## intermetallic LaNi<sub>2</sub>Al<sub>3</sub> (Cmcm), r2SCAN-optimized geometry, lattice parameters a > b > c
r²SCAN+SOC + Boltzmann transport with a constant mean free path results
remark: not checked against measurements
transverse orbital magnetoresistance Δρ/ρ at Bλ = 100 T nm (averaged over three axes): 2.0 %
transverse orbital magnetoresistance Δρ/ρ at Bλ = 1000 T nm (averaged over three axes): 53 %
relative resistivity change from orbital motion in a longitudinal magnetic field, averaged over three axes at Bℓ = 100 T nm: 1.0 %
relative resistivity change from orbital motion in a longitudinal magnetic field, averaged over three axes at Bℓ = 1000 T nm: 17 %

## C15 Pt<sub>2</sub>La (Fd-3m), cell and coordinates from the r²SCAN meta-GGA
r²SCAN + Boltzmann transport with a constant mean free path results
remark: not checked against measurements
transverse orbital magnetoresistance Δρ/ρ at Bλ = 100 T nm (averaged over three axes): 1.6 %
transverse orbital magnetoresistance Δρ/ρ at Bλ = 1000 T nm (averaged over three axes): 63 %
relative resistivity change from orbital motion in a longitudinal magnetic field, averaged over three axes at Bℓ = 100 T nm: 0.61 %
relative resistivity change from orbital motion in a longitudinal magnetic field, averaged over three axes at Bℓ = 1000 T nm: 13 %

## intermetallic Y<sub>5</sub>Ir<sub>2</sub> (C2/c), structure optimized with r2SCAN, axes chosen so that a > c > b
LAK + Boltzmann transport with a constant mean free path results
remark: not checked against measurements
transverse orbital magnetoresistance Δρ/ρ at Bλ = 100 T nm (averaged over three axes): 5.1 %
transverse orbital magnetoresistance Δρ/ρ at Bλ = 1000 T nm (averaged over three axes): 110 %
relative resistivity change from orbital motion in a longitudinal magnetic field, averaged over three axes at Bℓ = 100 T nm: 2.5 %
relative resistivity change from orbital motion in a longitudinal magnetic field, averaged over three axes at Bℓ = 1000 T nm: 38 %

## intermetallic CaCdPb (P-62m), cell and coordinates from the r²SCAN meta-GGA
r²SCAN + Boltzmann transport with a constant mean free path results
remark: not checked against measurements
transverse orbital magnetoresistance Δρ/ρ at Bλ = 100 T nm (averaged over three axes): 1.8 %
transverse orbital magnetoresistance Δρ/ρ at Bλ = 1000 T nm (averaged over three axes): 84 %
relative resistivity change from orbital motion in a longitudinal magnetic field, averaged over three axes at Bℓ = 100 T nm: 0.57 %
relative resistivity change from orbital motion in a longitudinal magnetic field, averaged over three axes at Bℓ = 1000 T nm: 13 %

## calcium zinc germanide (CaZnGe) (P6<sub>3</sub>/mmc), cell and coordinates from the r²SCAN meta-GGA
LAK + Boltzmann transport with a constant mean free path results
remark: not checked against measurements; its Fermi surface is small, so slight doping could change this greatly
transverse orbital magnetoresistance Δρ/ρ at Bλ = 100 T nm (averaged over three axes): 2.7 %
transverse orbital magnetoresistance Δρ/ρ at Bλ = 1000 T nm (averaged over three axes): 160 %
relative resistivity change from orbital motion in a longitudinal magnetic field, averaged over three axes at Bℓ = 100 T nm: 0.21 %
relative resistivity change from orbital motion in a longitudinal magnetic field, averaged over three axes at Bℓ = 1000 T nm: 3.4 %

## strontium aluminum germanide (Sr<sub>3</sub>Al<sub>2</sub>Ge<sub>2</sub>) (Immm), r²SCAN geometry, a < b < c setting
PBEsol + Boltzmann transport with a constant mean free path results
remark: not checked against measurements
transverse orbital magnetoresistance Δρ/ρ at Bλ = 100 T nm (averaged over three axes): 0.75 %
transverse orbital magnetoresistance Δρ/ρ at Bλ = 1000 T nm (averaged over three axes): 31 %
relative resistivity change from orbital motion in a longitudinal magnetic field, averaged over three axes at Bℓ = 100 T nm: 0.21 %
relative resistivity change from orbital motion in a longitudinal magnetic field, averaged over three axes at Bℓ = 1000 T nm: 7.2 %

## sodium platinum boride (NaPt<sub>3</sub>B) (P6/mmm), cell and coordinates from the r²SCAN meta-GGA
r²SCAN + Boltzmann transport with a constant mean free path results
remark: not checked against measurements
transverse orbital magnetoresistance Δρ/ρ at Bλ = 100 T nm (averaged over three axes): 1.5 %
transverse orbital magnetoresistance Δρ/ρ at Bλ = 1000 T nm (averaged over three axes): 44 %
relative resistivity change from orbital motion in a longitudinal magnetic field, averaged over three axes at Bℓ = 100 T nm: 0.33 %
relative resistivity change from orbital motion in a longitudinal magnetic field, averaged over three axes at Bℓ = 1000 T nm: 5.4 %

## intermetallic BaAu<sub>2</sub>In<sub>2</sub> (Pnma), DFT-r2SCAN optimised structure, b<sub>0</sub> < a<sub>0</sub> < c<sub>0</sub>
r²SCAN + Boltzmann transport with a constant mean free path results
remark: not checked against measurements
transverse orbital magnetoresistance Δρ/ρ at Bλ = 100 T nm (averaged over three axes): 5.2 %
transverse orbital magnetoresistance Δρ/ρ at Bλ = 1000 T nm (averaged over three axes): 97 %
relative resistivity change from orbital motion in a longitudinal magnetic field, averaged over three axes at Bℓ = 100 T nm: 2.6 %
relative resistivity change from orbital motion in a longitudinal magnetic field, averaged over three axes at Bℓ = 1000 T nm: 34 %

## intermetallic La<sub>3</sub>Pd<sub>4</sub>Zn<sub>4</sub> (Immm), r²SCAN geometry, a < b < c setting
HSE06 + Boltzmann transport with a constant mean free path results
remark: not checked against measurements
transverse orbital magnetoresistance Δρ/ρ at Bλ = 100 T nm (averaged over three axes): 3.6 %
transverse orbital magnetoresistance Δρ/ρ at Bλ = 1000 T nm (averaged over three axes): 79 %
relative resistivity change from orbital motion in a longitudinal magnetic field, averaged over three axes at Bℓ = 100 T nm: 1.6 %
relative resistivity change from orbital motion in a longitudinal magnetic field, averaged over three axes at Bℓ = 1000 T nm: 21 %

## anti-NiAs-type rhodium monoboride, cell and coordinates from the r²SCAN meta-GGA
r²SCAN+SOC + Boltzmann transport with a constant mean free path results
remark: not checked against measurements
transverse orbital magnetoresistance Δρ/ρ at Bλ = 100 T nm (averaged over three axes): 0.42 %
transverse orbital magnetoresistance Δρ/ρ at Bλ = 1000 T nm (averaged over three axes): 28 %
relative resistivity change from orbital motion in a longitudinal magnetic field, averaged over three axes at Bℓ = 100 T nm: 0.18 %
relative resistivity change from orbital motion in a longitudinal magnetic field, averaged over three axes at Bℓ = 1000 T nm: 12 %

## Lu3Ir (Pnma), r2SCAN structure, axes c < a < b
LAK + Boltzmann transport with a constant mean free path results
remark: not checked against measurements
transverse orbital magnetoresistance Δρ/ρ at Bλ = 100 T nm (averaged over three axes): 4.2 %
transverse orbital magnetoresistance Δρ/ρ at Bλ = 1000 T nm (averaged over three axes): 86 %
relative resistivity change from orbital motion in a longitudinal magnetic field, averaged over three axes at Bℓ = 100 T nm: 1.7 %
relative resistivity change from orbital motion in a longitudinal magnetic field, averaged over three axes at Bℓ = 1000 T nm: 28 %

## intermetallic SrPdIn<sub>2</sub> (Cmcm), r²SCAN geometry, a < c < b setting
LAK + Boltzmann transport with a constant mean free path results
remark: not checked against measurements
transverse orbital magnetoresistance Δρ/ρ at Bλ = 100 T nm (averaged over three axes): 2.5 %
transverse orbital magnetoresistance Δρ/ρ at Bλ = 1000 T nm (averaged over three axes): 47 %
relative resistivity change from orbital motion in a longitudinal magnetic field, averaged over three axes at Bℓ = 100 T nm: 0.75 %
relative resistivity change from orbital motion in a longitudinal magnetic field, averaged over three axes at Bℓ = 1000 T nm: 16 %

## Pt3Ga7 (Im-3m), r2SCAN structure
LAK + Boltzmann transport with a constant mean free path results
remark: not checked against measurements
transverse orbital magnetoresistance Δρ/ρ at Bλ = 100 T nm (averaged over three axes): 3.9 %
transverse orbital magnetoresistance Δρ/ρ at Bλ = 1000 T nm (averaged over three axes): 63 %
relative resistivity change from orbital motion in a longitudinal magnetic field, averaged over three axes at Bℓ = 100 T nm: 2.3 %
relative resistivity change from orbital motion in a longitudinal magnetic field, averaged over three axes at Bℓ = 1000 T nm: 34 %

## YPtSi (Pnma), r2SCAN structure, axes b < a < c
HSE06 + Boltzmann transport with a constant mean free path results
remark: not checked against measurements
transverse orbital magnetoresistance Δρ/ρ at Bλ = 100 T nm (averaged over three axes): 2.5 %
transverse orbital magnetoresistance Δρ/ρ at Bλ = 1000 T nm (averaged over three axes): 51 %
relative resistivity change from orbital motion in a longitudinal magnetic field, averaged over three axes at Bℓ = 100 T nm: 1.6 %
relative resistivity change from orbital motion in a longitudinal magnetic field, averaged over three axes at Bℓ = 1000 T nm: 26 %

## scandium iridium germanide (ScIrGe) (Pnma), DFT-r2SCAN optimised structure, b<sub>0</sub> < a<sub>0</sub> < c<sub>0</sub>
LAK + Boltzmann transport with a constant mean free path results
remark: not checked against measurements
transverse orbital magnetoresistance Δρ/ρ at Bλ = 100 T nm (averaged over three axes): 1.2 %
transverse orbital magnetoresistance Δρ/ρ at Bλ = 1000 T nm (averaged over three axes): 49 %
relative resistivity change from orbital motion in a longitudinal magnetic field, averaged over three axes at Bℓ = 100 T nm: 0.42 %
relative resistivity change from orbital motion in a longitudinal magnetic field, averaged over three axes at Bℓ = 1000 T nm: 8.9 %

## hafnium nickel arsenide (HfNi<sub>4</sub>As<sub>2</sub>) (P4<sub>2</sub>/mnm), cell and coordinates from the r²SCAN meta-GGA
LAK + Boltzmann transport with a constant mean free path results
remark: not checked against measurements
transverse orbital magnetoresistance Δρ/ρ at Bλ = 100 T nm (averaged over three axes): 1.8 %
transverse orbital magnetoresistance Δρ/ρ at Bλ = 1000 T nm (averaged over three axes): 42 %
relative resistivity change from orbital motion in a longitudinal magnetic field, averaged over three axes at Bℓ = 100 T nm: 0.84 %
relative resistivity change from orbital motion in a longitudinal magnetic field, averaged over three axes at Bℓ = 1000 T nm: 15 %